DFT results

According to RPBE, a ThGa2(112) slab (space group #141) has an adsorption energy of O by RPBE of -1.82 eV, an adsorption energy of CO by RPBE of -0.93 eV and an adsorption energy of O less that of CO by RPBE of -0.88 eV.
According to RPBE, the (100) surface of NaPr3Te4 (space group Pm-3m) has an adsorption energy of O by RPBE of -0.505 eV, an adsorption energy of OOH by RPBE of 2.12 eV and an adsorption energy of O less that of OOH by RPBE of -2.63 eV.
According to RPBE, a PtAu(102) slab (space group #129) (slab: large) has an adsorption energy of O by RPBE of 1.66 eV.
At the RPBE level, the (011) surface of orthorhombic Fe3B (space group Pnma) shows an adsorption energy of O by RPBE of -0.569 eV.
At the RPBE level, the (110) surface of Li3DyPd8Sn4 (space group Pm-3m) shows an adsorption energy of O by RPBE of 0.02 eV, an adsorption energy of CO by RPBE of -0.77 eV and an adsorption energy of O less that of CO by RPBE of 0.789 eV.
At the RPBE level, the (10-1) surface of Fe3Al3Si2 (space group P-1) shows an adsorption energy of O by RPBE of -1.43 eV, an adsorption energy of N by RPBE of -0.80 eV and an adsorption energy of N less that of O by RPBE of 0.622 eV.
According to RPBE, a Hf4ZrN4(001) slab (space group #87) has an adsorption energy of O by RPBE of -2.316 eV.
At the RPBE level, a Nb3Al2C(221) slab (space group #213) (slab: large) shows an adsorption energy of O by RPBE of -2.362 eV.
At the RPBE level, a Ti2Al(101) slab (space group #140) (slab: large) shows an adsorption energy of O by RPBE of -3.04 eV.
At the RPBE level, ZrWSi (space group #62) shows an adsorption energy of O by RPBE of -2.37 eV, an adsorption energy of C by RPBE of 0.95 eV and an adsorption energy of C less that of O by RPBE of 3.319 eV.
At the RPBE level, the (10-11) surface of AlB2-type TaB2 (space group P6/mmm) shows an adsorption energy of O by RPBE of -1.19 eV.
According to RPBE, a Fe3In3Si2(010) slab (space group #2) has an adsorption energy of O by RPBE of 0.08 eV, an adsorption energy of N by RPBE of 0.07 eV and an adsorption energy of N less that of O by RPBE of -0.004 eV.
At the RPBE level, a Li6ZnGa2(110) slab (space group #63) shows an adsorption energy of O by RPBE of -1.63 eV.
According to RPBE, a ZnGa2GeN4(110) slab (space group #31) has an adsorption energy of O by RPBE of 2.38 eV, an adsorption energy of CO by RPBE of -0.16 eV and an adsorption energy of O less that of CO by RPBE of 2.54 eV.
At the RPBE level, a Zr2Co12Si7(10-10) slab (space group #174) shows an adsorption energy of O by RPBE of -1.561 eV.
According to RPBE, the (001) surface of YNiBC (space group P4/nmm) has an adsorption energy of O by RPBE of -0.361 eV.